First-principles data

amorphous In-Zn-O with In:Zn = 1:5, O atom (bonded to 2 In and 2 Zn at 1.98 to 2.16 Å), sample 6, generated by quenching, no defect introduced by LAK on r2SCAN geometries (remark: such values missed their lab check; a learned potential made the glass) -> NQCC C_Q for ¹⁷O 4.28 MHz
amorphous In-Ga-Zn oxide (In:Ga:Zn = 1:1:2), O atom (bonded to 1 In, 1 Ga and 2 Zn; 2.94 Å from the defect) at an O vacancy (charge +2; the missing O was bonded to 4 Zn; nearest metals Zn at 1.9 Å, Zn at 2.2 Å, Zn at 2.4 Å, Zn at 2.7 Å and Zn at 2.9 Å) by HSE06 on r2SCAN geometries (remark: such values missed their lab check; a learned potential made the glass) -> NQCC C_Q for ¹⁷O -3.13 MHz
amorphous InGaZnO4 (cooled at 3 K/ps), O atom (bonded to 3 Ga; 2.94 Å from the defect) at an O vacancy (charge +2; the missing O was bonded to 3 Ga; nearest metals Ga at 1.6 Å, Ga at 2.1 Å, Ga at 2.7 Å, Ga at 2.7 Å and In at 3.2 Å) by r2SCAN (remark: such values missed their lab check; a learned potential made the glass; includes a lasting rearrangement of the glass) -> NQCC C_Q for ¹⁷O 5.11 MHz, asymmetry η_Q of the quadrupole coupling tensor 0.85
amorphous indium gallium zinc oxide with an atomic ratio of In:Ga:Zn = 2:1:3, O atom (bonded to 2 In and 1 Ga; 3.60 Å from the defect) at interstitial H (charge -1; as a hydroxyl; nearest metals Ga at 2.3 Å, Zn at 2.6 Å, Ga at 2.6 Å, In at 2.8 Å and In at 2.8 Å) by r2SCAN (remark: such values missed their lab check; a learned potential made the glass; metals trap two of the electrons, and in HSE06 such forms are almost never as stable as charge +1; includes a lasting rearrangement of the glass) -> NQCC C_Q for ¹⁷O 4.20 MHz, asymmetry η_Q of the quadrupole coupling tensor 0.21
amorphous In-Ga-O with In:Ga = 3:1, O atom (neighbours Ga at 1.85 Å (which has 4 O), In at 2.16 Å (5 O), In at 2.24 Å (3 O); 3.08 Å from the defect) at an O vacancy (charge 0; the missing O was bonded to 3 In; nearest metals In at 1.6 Å, In at 2.2 Å, In at 2.6 Å, In at 2.8 Å and Ga at 3.0 Å) by r2SCAN (remark: such values missed their lab check; a learned potential made the glass) -> NQCC C_Q for ¹⁷O 3.22 MHz, asymmetry η_Q of the quadrupole coupling tensor 0.43
amorphous Ga-Zn-O with Ga:Zn = 5:1, O atom (bonded to 3 Ga at 1.82 to 2.07 Å), sample 4, generated by quenching, no defect introduced by LAK on r2SCAN geometries (remark: such values missed their lab check; a learned potential made the glass) -> NQCC C_Q for ¹⁷O 5.46 MHz
amorphous In-Ga-Zn oxide (In:Ga:Zn = 2:1:2), O atom (bonded to 1 In, 1 Ga and 2 Zn; 3.93 Å from the defect) at interstitial H (charge +1; as a hydroxyl; nearest metals Zn at 2.5 Å, Ga at 2.5 Å, Zn at 2.5 Å, In at 2.7 Å and In at 2.7 Å) by r2SCAN (remark: such values missed their lab check; a learned potential made the glass; includes a lasting rearrangement of the glass) -> NQCC C_Q for ¹⁷O 3.08 MHz, asymmetry η_Q of the quadrupole coupling tensor 0.63
amorphous indium gallium zinc oxide with an atomic ratio of In:Ga:Zn = 1:4:1, O atom (bonded to 2 Ga and 1 Zn at 1.83 to 1.99 Å), sample 6, generated by quenching, no defect introduced by r2SCAN with semicore states (remark: such values missed their lab check; a learned potential made the glass) -> NQCC C_Q for ¹⁷O 5.70 MHz
amorphous In-Zn-O with In:Zn = 5:1, O atom (bonded to 4 In at 2.10 to 2.42 Å), sample 6, generated by quenching, no defect introduced by r2SCAN with semicore states (remark: such values missed their lab check; a learned potential made the glass) -> NQCC C_Q for ¹⁷O 3.63 MHz
amorphous Ga-Zn-O with Ga:Zn = 1:2, O atom (bonded to 4 Zn; 3.64 Å from the defect) at interstitial H (charge -1; as a hydroxyl; nearest metals Zn at 2.4 Å, Zn at 2.6 Å, Zn at 2.6 Å, Zn at 2.6 Å and Zn at 2.7 Å) by LAK on r2SCAN geometries (remark: such values missed their lab check; a learned potential made the glass; metals trap two of the electrons, and in HSE06 such forms are almost never as stable as charge +1; includes a lasting rearrangement of the glass) -> NQCC C_Q for ¹⁷O 1.73 MHz
amorphous In-Zn-O with In:Zn = 2:1, O atom (bonded to 4 In; 2.85 Å from the defect) at an O vacancy holding two H (charge 0; as two H on metals; the missing O was bonded to 3 In and 1 Zn; nearest metals In at 2.0 Å, In at 2.1 Å, In at 2.4 Å, Zn at 2.7 Å and In at 3.3 Å) by r2SCAN (remark: such values missed their lab check; a learned potential made the glass) -> NQCC C_Q for ¹⁷O 3.57 MHz, asymmetry η_Q of the quadrupole coupling tensor 0.44
amorphous indium gallium zinc oxide with an atomic ratio of In:Ga:Zn = 3:2:1, O atom (bonded to 3 In and 1 Ga; 2.80 Å from the defect) at an O vacancy with two H 2.1 and 4.1 Å away (charge +2; as one H on metal and a hydroxyl; the missing O was bonded to 1 In and 2 Ga; the metals nearest to the vacant site are Ga at 2.4 Å, In at 2.5 Å, Ga at 2.6 Å, In at 3.2 Å and In at 3.3 Å) by LAK on r2SCAN geometries (remark: such values missed their lab check; a learned potential made the glass; the sign means little, as η is near 1) -> NQCC C_Q for ¹⁷O 1.33 MHz
amorphous In-Ga-Zn oxide (In:Ga:Zn = 1:3:2), O atom (bonded to 1 Ga and 2 Zn; 1.63 Å from the defect) at interstitial H (charge +1; as a hydroxyl; nearest metals Ga at 2.3 Å, Zn at 2.4 Å, Zn at 2.5 Å, Zn at 2.7 Å and Ga at 2.9 Å) by HSE06 on r2SCAN geometries (remark: such values missed their lab check; a learned potential made the glass; includes a lasting rearrangement of the glass) -> NQCC C_Q for ¹⁷O 4.07 MHz
amorphous In-Ga-O with In:Ga = 2:1, O atom (bonded to 1 In and 2 Ga; 2.39 Å from the defect) at an O vacancy holding one H (charge -1; as H on metal; the missing O was bonded to 2 In and 2 Ga; nearest metals In at 1.6 Å, In at 2.0 Å, Ga at 2.2 Å, Ga at 3.0 Å and Ga at 3.3 Å) by r2SCAN (remark: such values missed their lab check; a learned potential made the glass; it may ionize in a larger cell; metals trap two of the electrons, and in HSE06 such forms are almost never as stable as charge +1; includes a lasting rearrangement of the glass) -> NQCC C_Q for ¹⁷O 5.61 MHz, asymmetry η_Q of the quadrupole coupling tensor 0.29
amorphous indium gallium zinc oxide with an atomic ratio of In:Ga:Zn = 4:1:1, O atom (bonded to 4 In; 2.89 Å from the defect) at interstitial H (charge -1; as a hydroxyl; nearest metals Ga at 2.4 Å, In at 2.7 Å, In at 2.7 Å, In at 2.9 Å and In at 3.1 Å) by r2SCAN (remark: such values missed their lab check; a learned potential made the glass; metals trap two of the electrons, and in HSE06 such forms are almost never as stable as charge +1; includes a lasting rearrangement of the glass) -> NQCC C_Q for ¹⁷O -2.64 MHz, asymmetry η_Q of the quadrupole coupling tensor 0.71
amorphous In-Ga oxide (In:Ga = 1:5), O atom (bonded to 1 In and 2 Ga; 3.66 Å from the defect) at interstitial H (charge +1; as a hydroxyl; nearest metals Ga at 2.3 Å, Ga at 2.5 Å, Ga at 2.6 Å, Ga at 3.0 Å and Ga at 3.2 Å) by r2SCAN (remark: such values missed their lab check; a learned potential made the glass) -> NQCC C_Q for ¹⁷O 5.33 MHz, asymmetry η_Q of the quadrupole coupling tensor 0.46
amorphous Ga-Zn-O with Ga:Zn = 1:1, O atom (bonded to 2 Ga and 1 Zn; 2.53 Å from the defect) at an O vacancy with one H 2.4 Å away (charge -1; as H on metal; the missing O was bonded to 1 Ga and 2 Zn; the metals nearest to the vacant site are Ga at 1.4 Å, Zn at 1.6 Å, Zn at 1.7 Å, Ga at 3.3 Å and Ga at 3.4 Å) by r2SCAN (remark: such values missed their lab check; a learned potential made the glass; metals trap two of the electrons) -> NQCC C_Q for ¹⁷O 3.39 MHz, asymmetry η_Q of the quadrupole coupling tensor 0.11
amorphous indium gallium zinc oxide with an atomic ratio of In:Ga:Zn = 5:1:6, O atom (bonded to 1 In and 2 Zn; 2.83 Å from the defect) at an O vacancy holding one H (charge -1; as H on metal; the missing O was bonded to 3 In and 1 Ga; nearest metals In at 2.2 Å, In at 2.6 Å, Ga at 2.7 Å, In at 2.8 Å and In at 3.3 Å) by LAK on r2SCAN geometries (remark: such values missed their lab check; a learned potential made the glass; it may ionize in a larger cell; metals trap two of the electrons, and in HSE06 such forms are almost never as stable as charge +1) -> NQCC C_Q for ¹⁷O 3.68 MHz
amorphous Ga-Zn-O with Ga:Zn = 2:1, O atom (bonded to 2 Ga and 2 Zn; 3.49 Å from the defect) at an O vacancy holding two H (charge +2; as one H on metal and a hydroxyl; the missing O was bonded to 2 Ga and 2 Zn; nearest metals Ga at 1.7 Å, Ga at 2.3 Å, Zn at 2.4 Å, Zn at 2.5 Å and Ga at 3.5 Å) by r2SCAN (remark: such values missed their lab check; a learned potential made the glass) -> NQCC C_Q for ¹⁷O 3.49 MHz, asymmetry η_Q of the quadrupole coupling tensor 0.11
amorphous indium gallium zinc oxide with an atomic ratio of In:Ga:Zn = 1:2:1, O atom (bonded to 2 Ga and 1 Zn at 1.83 to 1.93 Å), sample 7, generated by quenching, no defect introduced by r2SCAN with semicore states (remark: such values missed their lab check; a learned potential made the glass) -> NQCC C_Q for ¹⁷O 5.66 MHz
amorphous In-Zn oxide (In:Zn = 1:2), O atom (bonded to 1 In and 3 Zn; 4.00 Å from the defect) at an O vacancy with one H 4.2 Å away (charge -1; as H on metal; the missing O was bonded to 2 In and 2 Zn; the metals nearest to the vacant site are In at 1.6 Å, Zn at 2.0 Å, Zn at 2.5 Å, In at 3.1 Å and Zn at 3.3 Å) by HSE06 on r2SCAN geometries (remark: such values missed their lab check; a learned potential made the glass; it may ionize in a larger cell; metals trap two of the electrons, and in HSE06 such forms are almost never as stable as charge +1) -> NQCC C_Q for ¹⁷O -0.87 MHz
amorphous In-Ga oxide (In:Ga = 1:2), O atom (bonded to 1 In and 3 Ga; to 1 In and 2 Ga without the defect; 3.28 Å from the defect) at an O vacancy holding two H (charge +2; as one H on metal and a hydroxyl; the missing O was bonded to 2 In and 1 Ga; nearest metals Ga at 1.9 Å, In at 2.3 Å, In at 2.4 Å, In at 3.4 Å and Ga at 3.5 Å) by HSE06 on r2SCAN geometries (remark: such values missed their lab check; a learned potential made the glass; includes a lasting rearrangement of the glass) -> NQCC C_Q for ¹⁷O 4.33 MHz
amorphous indium gallium zinc oxide with an atomic ratio of In:Ga:Zn = 1:1:4, O atom (bonded to 4 Zn; 3.55 Å from the defect) at an O vacancy with one H 3.4 Å away (charge -1; as H on metal; the missing O was bonded to 1 Ga and 2 Zn; the metals nearest to the vacant site are Zn at 1.6 Å, Zn at 1.7 Å, Zn at 2.1 Å, Zn at 2.2 Å and Zn at 3.3 Å) by LAK on r2SCAN geometries (remark: such values missed their lab check; a learned potential made the glass; it may ionize in a larger cell; metals trap two of the electrons, and in HSE06 such forms are almost never as stable as charge +1; includes a lasting rearrangement of the glass) -> NQCC C_Q for ¹⁷O 2.38 MHz
Ga₂O₃ with an amorphous structure, O atom (bonded to 3 Ga at 1.84 to 2.07 Å), sample 7, generated by quenching, no defect introduced by LAK on r2SCAN geometries (remark: such values missed their lab check; a learned potential made the glass) -> NQCC C_Q for ¹⁷O 5.30 MHz
amorphous In-Zn-O with In:Zn = 1:1, O atom (bonded to 2 In and 2 Zn; 2.96 Å from the defect) at an O vacancy with one H 2.0 Å away (charge -1; as H on metal; the missing O was bonded to 3 In and 1 Zn; the metals nearest to the vacant site are Zn at 1.5 Å, In at 2.0 Å, In at 2.3 Å, In at 2.8 Å and In at 3.0 Å) by r2SCAN (remark: such values missed their lab check; a learned potential made the glass; it may ionize in a larger cell; metals trap two of the electrons, and in HSE06 such forms are almost never as stable as charge +1) -> NQCC C_Q for ¹⁷O 1.47 MHz, asymmetry η_Q of the quadrupole coupling tensor 0.32
amorphous indium gallium zinc oxide with an atomic ratio of In:Ga:Zn = 2:1:1, O atom (bonded to 3 In and 1 Zn; 3.34 Å from the defect) at interstitial H (charge +1; as a hydroxyl; nearest metals Zn at 2.5 Å, In at 2.5 Å, Ga at 2.7 Å, In at 2.7 Å and In at 2.9 Å) by r2SCAN (remark: such values missed their lab check; a learned potential made the glass; includes a lasting rearrangement of the glass) -> NQCC C_Q for ¹⁷O 3.34 MHz, asymmetry η_Q of the quadrupole coupling tensor 0.19
amorphous indium gallium zinc oxide with an atomic ratio of In:Ga:Zn = 1:3:6, O atom (bonded to 2 Ga and 1 Zn; 2.90 Å from the defect) at an O vacancy holding one H (charge -1; as H on metal; the missing O was bonded to 2 Ga and 2 Zn; nearest metals Zn at 1.8 Å, Zn at 2.2 Å, Ga at 2.7 Å, Ga at 3.1 Å and Ga at 3.4 Å) by LAK on r2SCAN geometries (remark: such values missed their lab check; a learned potential made the glass; it may ionize in a larger cell; metals trap two of the electrons, and in HSE06 such forms are almost never as stable as charge +1) -> NQCC C_Q for ¹⁷O 4.76 MHz
amorphous Ga-Zn-O with Ga:Zn = 1:5, O atom (bonded to 3 Ga; 2.72 Å from the defect) at an O vacancy (charge +2; the missing O was bonded to 2 Ga and 1 Zn; nearest metals Zn at 2.3 Å, Ga at 2.9 Å, Ga at 2.9 Å, Zn at 3.0 Å and Zn at 3.2 Å) by r2SCAN (remark: such values missed their lab check; a learned potential made the glass; includes a lasting rearrangement of the glass) -> NQCC C_Q for ¹⁷O 5.61 MHz, asymmetry η_Q of the quadrupole coupling tensor 0.66
amorphous indium gallium zinc oxide with an atomic ratio of In:Ga:Zn = 3:1:2, O atom (bonded to 4 In; 2.69 Å from the defect) at interstitial H (charge -1; as H on metal; nearest metals Zn at 1.7 Å, In at 1.9 Å, In at 2.2 Å, In at 2.8 Å and In at 3.2 Å) by HSE06 on r2SCAN geometries (remark: such values missed their lab check; a learned potential made the glass; usually not the lowest form at this charge) -> NQCC C_Q for ¹⁷O 3.95 MHz
amorphous indium gallium zinc oxide with an atomic ratio of In:Ga:Zn = 2:3:1, O atom (bonded to 1 In, 1 Ga and 1 Zn at 1.82 to 2.07 Å), sample 4, generated by quenching, no defect introduced by r2SCAN with semicore states (remark: such values missed their lab check; a learned potential made the glass; the sign means little, as η is near 1) -> NQCC C_Q for ¹⁷O -5.47 MHz
amorphous In-Ga-O with In:Ga = 1:1, O atom (bonded to 2 In and 1 Ga; 2.29 Å from the defect) at an O vacancy holding two H (charge +2; as one H on metal and a hydroxyl; the missing O was bonded to 3 Ga; nearest metals Ga at 1.9 Å, Ga at 2.0 Å, Ga at 2.4 Å, In at 3.3 Å and Ga at 3.3 Å) by LAK on r2SCAN geometries (remark: such values missed their lab check; a learned potential made the glass) -> NQCC C_Q for ¹⁷O -3.30 MHz
amorphous indium gallium zinc oxide with an atomic ratio of In:Ga:Zn = 10:1:1, O atom (bonded to 3 In and 1 Zn; 2.87 Å from the defect) at interstitial H (charge -1; as H on metal; nearest metals In at 1.8 Å, Zn at 2.7 Å, In at 2.9 Å, In at 3.3 Å and Ga at 3.3 Å) by HSE06 on r2SCAN geometries (remark: such values missed their lab check; a learned potential made the glass; the structure isn't a minimum in HSE06; usually not the lowest form at this charge) -> NQCC C_Q for ¹⁷O 1.81 MHz